* Mg2NiAu4 in I4/mmm: HSE (remark: without LO-TO splitting) highest Γ-point phonon frequency 281 cm-1
* Si2CGe in Fmm2: SCAN+rVV10 electronic DOS in a window of about ±0.2 eV centered on the Fermi energy 0.035 states/eV per atom
* Cu3In2FeS6 in C2: mBEEF (remark: not the ground state; doubtful: it includes the strain energy of another functional's geometry) formation energy per atom -0.50 eV/atom
* YRe2Ga2C in P4/mmm: HSE calculated band-gap energy 0.00 eV
* ZnHfN2 in P3m1, at 15 GPa: HSE calculated direct gap Eg,dir 4.236 eV
* Zr2Zn2Sn in Cmmm: r²SCAN density ρ 7.617 g/cm^3, mean nearest-neighbor separation 2.680 angstrom, lattice constant a 4.296 angstrom, unit-cell edge length b 13.39 angstrom, c-axis lattice parameter 3.273 angstrom, mean bond length between the Zr site and its 13 nearest neighbours 3.061 angstrom
* Cd3Zn2SeTe4 in I-4m2: SG4 atomic volume 30.3 Å³ per atom
* Hg3Sn2Se4Te in R3m: PET-OMAD-S (machine-learned potential) formation energy per atom -0.25 eV/atom